Calculated properties

Q: What does rev-vdW-DF2 give for solid C20H34Ge2N4 (SMILES CC[N]1[Ge][N](CC)c2cc3c(cc21)[N](CC(C)(C)C)[Ge][N]3CC(C)(C)C) (molecular crystal, space group P21/c, Z = 4 in the primitive cell)?
A: The mean Ge-N bond length is 1.893 Å, the shortest intermolecular Ge-C contact is 3.36 Å, the shortest intermolecular Ge-H contact is 2.97 Å and the shortest intermolecular Ge-Ge contact is 4.23 Å.